| formula | space group | case | theory | remark | result |
|---|---|---|---|---|---|
| ZrRhSn | P-62m | r²SCAN geometry | r2SCAN with spin–orbit coupling | - | ballistic conductance per unit area across the (0001) plane 0.404 ×10¹⁵ S/m²; ballistic conductance per unit area across the (10-10) plane 0.0671 ×10¹⁵ S/m²; ballistic conductance per unit area across the (11-20) plane 0.0658 ×10¹⁵ S/m²; ballistic conductance per unit area across the (10-11) plane 0.351 ×10¹⁵ S/m² |
| Ba3Ge5 | Cmcm | structure optimized with r2SCAN, axes chosen so that c > a > b | DFT-r2SCAN | - | ballistic conductance per unit area across the (111) plane 0.210 ×10¹⁵ S/m² |
| zirconium diphosphide (ZrP2) | Pnma | structure optimized with r2SCAN, axes chosen so that c > a > b | r2SCAN with spin–orbit coupling | - | ballistic conductance per unit area across the (001) plane 0.0871 ×10¹⁵ S/m²; ballistic conductance per unit area across the (100) plane 0.171 ×10¹⁵ S/m²; ballistic conductance per unit area across the (010) plane 0.140 ×10¹⁵ S/m²; ballistic conductance per unit area across the (110) plane 0.151 ×10¹⁵ S/m²; ballistic conductance per unit area across the (101) plane 0.151 ×10¹⁵ S/m²; ballistic conductance per unit area across the (011) plane 0.137 ×10¹⁵ S/m² |
| CaMgPd | Pnma | structure optimized with r2SCAN, axes chosen so that c > a > b | DFT-r2SCAN | - | ballistic conductance per unit area across the (111) plane 0.488 ×10¹⁵ S/m² |
| Sr2Pb3 | P4/mbm | r²SCAN geometry | LAK | - | ballistic conductance per unit area across the (001) plane 0.273 ×10¹⁵ S/m²; ballistic conductance per unit area across the (100) plane 0.345 ×10¹⁵ S/m²; ballistic conductance per unit area across the (110) plane 0.325 ×10¹⁵ S/m²; ballistic conductance per unit area across the (101) plane 0.350 ×10¹⁵ S/m²; ballistic conductance per unit area across the (111) plane 0.358 ×10¹⁵ S/m² |
| LaPdPb | P-62m | r²SCAN geometry | LAK | - | ballistic conductance per unit area across the (0001) plane 0.235 ×10¹⁵ S/m²; ballistic conductance per unit area across the (10-10) plane 0.130 ×10¹⁵ S/m²; ballistic conductance per unit area across the (11-20) plane 0.131 ×10¹⁵ S/m²; ballistic conductance per unit area across the (10-11) plane 0.224 ×10¹⁵ S/m² |
| CsCl-type LuPd | Pm-3m | r²SCAN geometry | r2SCAN with spin–orbit coupling | - | ballistic conductance per unit area across the (001) plane 0.784 ×10¹⁵ S/m²; ballistic conductance per unit area across the (110) plane 0.888 ×10¹⁵ S/m²; ballistic conductance per unit area across the (111) plane 0.932 ×10¹⁵ S/m² |
| CaNiIn2 | Cmcm | r²SCAN geometry, a < c < b setting | DFT-HSE06 | - | ballistic conductance per unit area across the (001) plane 0.585 ×10¹⁵ S/m²; ballistic conductance per unit area across the (100) plane 0.510 ×10¹⁵ S/m²; ballistic conductance per unit area across the (010) plane 0.386 ×10¹⁵ S/m²; ballistic conductance per unit area across the (110) plane 0.503 ×10¹⁵ S/m²; ballistic conductance per unit area across the (101) plane 0.529 ×10¹⁵ S/m²; ballistic conductance per unit area across the (011) plane 0.547 ×10¹⁵ S/m² |
| lanthanum nickel dicarbide (LaNiC2) | Amm2 | r2SCAN-relaxed structure, a < b < c | r2SCAN with spin–orbit coupling | - | ballistic conductance per unit area across the (001) plane 0.355 ×10¹⁵ S/m²; ballistic conductance per unit area across the (100) plane 0.532 ×10¹⁵ S/m²; ballistic conductance per unit area across the (010) plane 0.423 ×10¹⁵ S/m²; ballistic conductance per unit area across the (110) plane 0.502 ×10¹⁵ S/m²; ballistic conductance per unit area across the (101) plane 0.502 ×10¹⁵ S/m²; ballistic conductance per unit area across the (011) plane 0.390 ×10¹⁵ S/m² |
| MnP-type platinum monosilicide | - | structure optimized with r2SCAN, axes chosen so that c > a > b | DFT-r2SCAN | the lattice has imaginary phonons at 295 K in one or more functionals | ballistic conductance per unit area across the (111) plane 0.451 ×10¹⁵ S/m² |
| CsCl-type YCu | - | r²SCAN geometry | r2SCAN with spin–orbit coupling | - | ballistic conductance per unit area across the (001) plane 0.600 ×10¹⁵ S/m²; ballistic conductance per unit area across the (110) plane 0.664 ×10¹⁵ S/m²; ballistic conductance per unit area across the (111) plane 0.695 ×10¹⁵ S/m² |
| YVB4 | Pbam | r²SCAN geometry, c < a < b setting | LAK | - | ballistic conductance per unit area across the (111) plane 0.196 ×10¹⁵ S/m² |
| LiCu2Si | Fm-3m | - | r2SCAN with spin–orbit coupling | not checked against measurements | ballistic conductance per unit area across the (001) plane 0.813 ×10¹⁵ S/m²; ballistic conductance per unit area across the (110) plane 0.816 ×10¹⁵ S/m²; ballistic conductance per unit area across the (111) plane 0.838 ×10¹⁵ S/m²; average Sharvin conductance per unit area over all plane orientations 0.823 ×10¹⁵ S/m² |
| CrB-type vanadium monoboride | Cmcm | - | LAK | not checked against measurements | ballistic conductance per unit area across the (001) plane 0.597 ×10¹⁵ S/m²; ballistic conductance per unit area across the (100) plane 0.464 ×10¹⁵ S/m²; ballistic conductance per unit area across the (010) plane 0.587 ×10¹⁵ S/m²; ballistic conductance per unit area across the (110) plane 0.481 ×10¹⁵ S/m²; ballistic conductance per unit area across the (101) plane 0.528 ×10¹⁵ S/m²; ballistic conductance per unit area across the (011) plane 0.598 ×10¹⁵ S/m² |
| YNi4B | P6/mmm | - | DFT-PBEsol | not checked against measurements | ballistic conductance per unit area across the (0001) plane 0.649 ×10¹⁵ S/m²; ballistic conductance per unit area across the (10-10) plane 0.346 ×10¹⁵ S/m²; ballistic conductance per unit area across the (11-20) plane 0.348 ×10¹⁵ S/m²; ballistic conductance per unit area across the (10-11) plane 0.493 ×10¹⁵ S/m²; average Sharvin conductance per unit area over all plane orientations 0.488 ×10¹⁵ S/m² |
| YNi2Ge2 | I4/mmm | - | DFT-PBEsol | not checked against measurements | ballistic conductance per unit area across the (001) plane 0.748 ×10¹⁵ S/m²; ballistic conductance per unit area across the (100) plane 0.628 ×10¹⁵ S/m²; ballistic conductance per unit area across the (110) plane 0.612 ×10¹⁵ S/m²; ballistic conductance per unit area across the (101) plane 0.678 ×10¹⁵ S/m²; ballistic conductance per unit area across the (111) plane 0.642 ×10¹⁵ S/m²; average Sharvin conductance per unit area over all plane orientations 0.689 ×10¹⁵ S/m² |
| BaZnSi | P6_3/mmc | r²SCAN geometry | DFT-r2SCAN | - | ballistic conductance per unit area across the (0001) plane 0.0784 ×10¹⁵ S/m²; ballistic conductance per unit area across the (10-10) plane 0.152 ×10¹⁵ S/m²; ballistic conductance per unit area across the (11-20) plane 0.152 ×10¹⁵ S/m²; ballistic conductance per unit area across the (10-11) plane 0.147 ×10¹⁵ S/m² |
| NiCuSb2 | P-3m1 | - | DFT-PBEsol | not checked against measurements | ballistic conductance per unit area across the (0001) plane 0.606 ×10¹⁵ S/m²; ballistic conductance per unit area across the (10-10) plane 0.729 ×10¹⁵ S/m²; ballistic conductance per unit area across the (11-20) plane 0.742 ×10¹⁵ S/m²; ballistic conductance per unit area across the (10-11) plane 0.672 ×10¹⁵ S/m²; average Sharvin conductance per unit area over all plane orientations 0.682 ×10¹⁵ S/m² |
| LuOsB2 | Pnma | structure optimized with r2SCAN, axes chosen so that c > a > b | DFT-HSE06 | - | ballistic conductance per unit area across the (001) plane 0.182 ×10¹⁵ S/m²; ballistic conductance per unit area across the (100) plane 0.201 ×10¹⁵ S/m²; ballistic conductance per unit area across the (010) plane 0.177 ×10¹⁵ S/m²; ballistic conductance per unit area across the (110) plane 0.192 ×10¹⁵ S/m²; ballistic conductance per unit area across the (101) plane 0.182 ×10¹⁵ S/m²; ballistic conductance per unit area across the (011) plane 0.179 ×10¹⁵ S/m² |
| YNi4Si | Cmmm | r²SCAN geometry, c < a < b setting | DFT-r2SCAN | - | ballistic conductance per unit area across the (111) plane 0.660 ×10¹⁵ S/m² |
| B2 MgRh | - | r²SCAN geometry | DFT-HSE06 | - | ballistic conductance per unit area across the (001) plane 0.945 ×10¹⁵ S/m²; ballistic conductance per unit area across the (110) plane 0.947 ×10¹⁵ S/m²; ballistic conductance per unit area across the (111) plane 0.981 ×10¹⁵ S/m² |
| FeSi-type AuBe | - | r²SCAN geometry | LAK | - | ballistic conductance per unit area across the (001) plane 0.557 ×10¹⁵ S/m²; ballistic conductance per unit area across the (110) plane 0.556 ×10¹⁵ S/m²; ballistic conductance per unit area across the (111) plane 0.566 ×10¹⁵ S/m² |
| ScRhSi | Pnma | structure optimized with r2SCAN, axes chosen so that c > a > b | DFT-r2SCAN | - | ballistic conductance per unit area across the (111) plane 0.321 ×10¹⁵ S/m² |
| orthorhombic BaNi2P4 | - | r2SCAN-relaxed structure, a < b < c | DFT-r2SCAN | - | ballistic conductance per unit area across the (001) plane 0.262 ×10¹⁵ S/m²; ballistic conductance per unit area across the (100) plane 0.272 ×10¹⁵ S/m²; ballistic conductance per unit area across the (010) plane 0.376 ×10¹⁵ S/m²; ballistic conductance per unit area across the (110) plane 0.331 ×10¹⁵ S/m²; ballistic conductance per unit area across the (101) plane 0.297 ×10¹⁵ S/m²; ballistic conductance per unit area across the (011) plane 0.369 ×10¹⁵ S/m² |